Simulation summary

compound; space group; method; longitudinal speed of sound in a polycrystal [km/s]; transverse speed of sound in a polycrystal [km/s]; elastic Debye temperature [K]
Sn3Ge3N8; Imm2; DFT-PBEsol; 7.070; 4.069; 594.1